Calculated properties

Compound  System  Theory  Remark  Result
amorphous multicomponent oxide with In, Ga and Zn cations in a mole ratio of 2:1:3  Zn atom (neighbours O at 1.93, 1.93, 1.97 and 2.00 Å; nearest metal Zn at 2.82 Å; 3.79 Å from the defect) at interstitial H (charge +1; as a hydroxyl; nearest metals Zn at 2.3 Å, Zn at 2.4 Å, Ga at 2.5 Å, In at 2.9 Å and In at 2.9 Å)  r²SCAN ΔSCF  not checked against measurements; a learned potential made the glass; without the cell's charged background, about 0.2 eV higher per unit of positive charge  XPS chemical shift ΔEb of the Zn 2p level relative to its mean in the defect-free film 0.01 eV
complexation equilibrium [As(OH)3] + H⁺ + Cl⁻ ⇌ [AsCl(OH)2] + H2O in aqueous medium  -  ωB97M-V/C-PCM//B3LYP-D4 with no outer waters and a literature proton hydration energy  not checked against measurements, and ωB97M-V/SMD's mean absolute error on binding constants is 8.1 log units  decadic logarithm of Keq at 25 °C -2.3
interstitial N at the coincidence interface of Al-terminated θ-CuAl2(001) with two sheets of graphene  most stable interstitial site, one solute atom per 1.08 nm², matched at 3:20 surface cells, rotated by 15°, graphene strained by 3.5% and -0.4%  r²SCAN+rVV10  not checked against measurements; an idealized interface, with no sites tried inside the graphene  segregation energy relative to an interstitial site in bulk CuAl2 (negative = favourable) 0.09 eV
elemental silicon  Mn_Si center, charge 0, spin 3/2, about C3v symmetry, nucleus: Si with 3 Si at 2.33 to 2.34 Å and 1 Mn at 2.42 Å, 2.42 Å from the atom with the most spin  PBEsol on HSE06 geometries  may be spin-contaminated; the isotropic part lacks core polarization  ²⁹Si Fermi contact term 16.3 MHz; ²⁹Si anisotropic hyperfine parameter b (with A∥ = a + 2b) -2.55 MHz